DFT results

Crystal, Symmetry, Method, Result
BaAlSbSe4, P21/m, r2SCAN+rVV10, hole mass (along b) 0.64 m_e; hole mass (at 16° from the normal to the ab plane) 1.4 m_e; hole mass (at 16° from a) 3.7 m_e
KSc(SO₄)₂, #12, r2SCAN, hole mass (along b) 2.1 m_e; hole mass (at 17° from [10−1]) 3.5 m_e
Ca₃Se₂S, #164, r2SCAN+rVV10, hole mass (in the ab plane) 0.67 m_e; hole mass (along c) 0.99 m_e
Ra₃Fe₂CmO₉, #164, r2SCAN+U, hole mass (in the ab plane) 2.2 m_e; hole mass (along c) 11 m_e
ErO(OH), P21/m, r2SCAN, hole mass (along a) 0.84 m_e; hole mass (along b) 1.4 m_e; hole mass (normal to the ab plane) 19 m_e
K2GeTeO6, R3, r2SCAN, hole mass (in the ab plane) 7.2 m_e; hole mass (along c) 38 m_e
indium(III) selenide, #9, r2SCAN+rVV10, hole mass (at 8° from c) 0.29 m_e; hole mass (along b) 1.9 m_e; hole mass (at 8° from the normal to the bc plane) 4.3 m_e
C7H3NO4Pb, P21/c, r2SCAN+rVV10, hole mass (along b) 3.2 m_e; hole mass (along a) 6.6 m_e
NaPbBiO3, P21/m, r2SCAN+rVV10, hole mass (at 6° from the normal to the ab plane) 1.9 m_e; hole mass (along b) 3.5 m_e; hole mass (at 6° from a) 3.9 m_e
KLu(CO₃)₂, #15, r2SCAN, hole mass (at 8° from [101]) 2.3 m_e; hole mass (along b) 2.4 m_e; hole mass (at 4° from [10−1]) 30 m_e
C8H7NO2, P21, r2SCAN+rVV10, hole mass (at 4° from a) 2.3 m_e; hole mass (at 4° from the normal to the ab plane) 10 m_e; hole mass (along b) 14 m_e
AlVMoO₇, #62, r2SCAN, hole mass (along b) 2.3 m_e; hole mass (along c) 5.9 m_e; hole mass (along a) 15 m_e
Tb3CuSnS7, P63, r2SCAN, hole mass (in the ab plane) 1.0 m_e; hole mass (along c) 2.7 m_e
NaPtPS₄, #140, r2SCAN, hole mass (in the ab plane) 2.1 m_e; hole mass (along c) 1.0 m_e
Fr2HfTe3O12, R-3m, r2SCAN, hole mass (in the ab plane) 5.9 m_e; hole mass (along c) 1.4 m_e
SrPdV₂O₈, #164, r2SCAN, hole mass (in the ab plane) 2.2 m_e; hole mass (along c) 6.4 m_e
Sr₆Cu₃P₅, #105, r2SCAN+rVV10, hole mass (in the ab plane) 9.7 m_e; hole mass (along c) 4.9 m_e
KMnInBr₄, #11, r2SCAN+U+rVV10, hole mass (at 4° from the normal to the ab plane) 1.6 m_e; hole mass (along b) 2.7 m_e; hole mass (at 4° from a) 3.9 m_e
YMgCuP₂, #156, r2SCAN, hole mass (in the ab plane) 0.25 m_e; hole mass (along c) 0.85 m_e
Rb₂TlUCl₈, #10, r2SCAN+U, hole mass (at 5° from [101]) 0.76 m_e; hole mass (at 9° from [10−1]) 10 m_e
NaZnF4, P21/c, r2SCAN, hole mass (at 3° from c) 4.0 m_e; hole mass (along b) 6.2 m_e; hole mass (at 3° from the normal to the bc plane) 47 m_e
Rb₂PdCl₂F₄, #139, r2SCAN, hole mass (in the ab plane) 4.5 m_e; hole mass (along c) 2.6 m_e
chromium(II) bromide, #12, r2SCAN+U+rVV10, hole mass (at 36° from a) 1.4 m_e; hole mass (at 36° from the normal to the ab plane) 24 m_e; hole mass (along b) 32 m_e
Ca(XeF₂)₄(AsF₆)₂, #4, r2SCAN+rVV10, hole mass (at 5° from c) 20 m_e